Computed values

AMSET (r2SCAN's bands fitted to HSE06's, with spin-orbit coupling) run on Li4MgSeS2 [R3m], temperature: 300, bands: hse06, carriers: holes, doping: 19 finished: share of polar phonons in the pure crystal's scattering of holes at 300 K = 80 %, rate at which polar phonons scatter holes in the pure crystal at 300 K = 87.2 per ps, Seebeck coefficient with 10¹⁹ holes per cm³ at 300 K by AMSET = 291 μV/K
AMSET without the carriers' screening of phonons (r2SCAN's bands fitted to HSE06's, with spin-orbit coupling) run on Ge2AsP3 [Pnma], temperature: 300, bands: hse06, carriers: holes, doping: 19 finished: share of polar phonons in the pure crystal's scattering of holes at 300 K = 72 %, rate at which polar phonons scatter holes in the pure crystal at 300 K = 6.7 per ps, Seebeck coefficient with 10¹⁹ holes per cm³ at 300 K by AMSET = 384 μV/K
AMSET without the carriers' screening of phonons (r2SCAN's bands fitted to HSE06's, with spin-orbit coupling) run on LiRhSeS [P-3m1], temperature: 300, bands: hse06, carriers: holes, doping: 19 finished: share of polar phonons in the pure crystal's scattering of holes at 300 K = 88 %, rate at which polar phonons scatter holes in the pure crystal at 300 K = 30.5 per ps, Seebeck coefficient with 10¹⁹ holes per cm³ at 300 K by AMSET = 481 μV/K
AMSET (r2SCAN's bands fitted to HSE06's, with spin-orbit coupling) run on Li6BeO4 [P4_2/nmc], temperature: 300, bands: hse06, carriers: holes, doping: 19 finished: share of polar phonons in the pure crystal's scattering of holes at 300 K = 79 %, rate at which polar phonons scatter holes in the pure crystal at 300 K = 34.7 per ps, Seebeck coefficient with 10¹⁹ holes per cm³ at 300 K by AMSET = 469 μV/K